DFT-PBEsol predicts that LaAuAl [No. 12] has a D(E) averaged from about 0.2 eV below to about 0.2 eV above E<sub>F</sub> of 0.586 states/eV per atom, a Voigt–Reuss–Hill shear modulus of 20.31 GPa, a Young's modulus (Voigt–Reuss–Hill average) of 54.25 GPa, a ν<sub>VRH</sub> of 0.335, a longitudinal sound velocity v<sub>l</sub> (polycrystalline) of 3.150 km/s and a v<sub>t</sub> (polycrystal) of 1.568 km/s. PET-OMat-S (machine-learned potential) gives SrLaFe2O5 [P4/mmm] a K<sub>0</sub> of 114 GPa.